Computed values

ordered AlSe0.75S0.25 in No. 186
functional: MPB, on r2SCAN+rVV10 with the gap of HSE06
smallest distance between the centers of two waveguides for 1550 nm light: 1609 nm

In5As3Se3 in No. 25
functional: MPB, on r2SCAN+rVV10 with the gap of HSE06
smallest distance between the centers of two waveguides for 1550 nm light: 1209 nm

wurtzite-kesterite ZnAg2SiS4
functional: MPB, on r2SCAN with the gap of HSE06
smallest distance between the centers of two waveguides for 1550 nm light: 1756 nm

wurtzite CdSe in No. 186
functional: MPB, on r2SCAN+rVV10 with the gap of HSE06
smallest distance between the centers of two waveguides for 1550 nm light: 1627 nm

CuBSeS in I212121, gap: own, wavelength: 1550, height: 310
functional: MPB, on r2SCAN
smallest distance between the centers of two waveguides for 1550 nm light: 1235 nm

BeK4P2 in No. 166
functional: MPB, on r2SCAN with the gap of HSE06
smallest distance between the centers of two waveguides for 1550 nm light: 1931 nm

chalcopyrite BeGeAs2
functional: MPB, on r2SCAN+rVV10 with the gap of HSE06
smallest distance between the centers of two waveguides for 1550 nm light: 1057 nm

ZnCu2SiSe4 in No. 31
functional: MPB, on r2SCAN with the gap of HSE06
smallest distance between the centers of two waveguides for 1550 nm light: 1394 nm

Mg2CaSb2 in No. 164
functional: MPB, on r2SCAN with the gap of HSE06
smallest distance between the centers of two waveguides for 1550 nm light: 1167 nm

In2Mg3S6 in No. 146
functional: MPB, on r2SCAN+rVV10 with the gap of HSE06
smallest distance between the centers of two waveguides for 1550 nm light: 2142 nm

InZn2AgS4 in No. 121
functional: MPB, on r2SCAN with the gap of HSE06
smallest distance between the centers of two waveguides for 1550 nm light: 1740 nm

BeZn3S4 in No. 215
functional: MPB, on r2SCAN with the gap of HSE06
smallest distance between the centers of two waveguides for 1550 nm light: 1913 nm

Ga4HgP4Se in No. 8
functional: MPB, on r2SCAN with the gap of HSE06
smallest distance between the centers of two waveguides for 1550 nm light: 1169 nm

Ag2HgSiSe3S in Pmn21
functional: MPB, on r2SCAN+rVV10 with the gap of HSE06
smallest distance between the centers of two waveguides for 1550 nm light: 1400 nm

CaSb2Te4 in R-3m
functional: MPB, on r2SCAN+rVV10 with the gap of HSE06
smallest distance between the centers of two waveguides for 1550 nm light: 675 nm

argyrodite Ag8GeS6
functional: MPB, on r2SCAN with the gap of HSE06
smallest distance between the centers of two waveguides for 1550 nm light: 1369 nm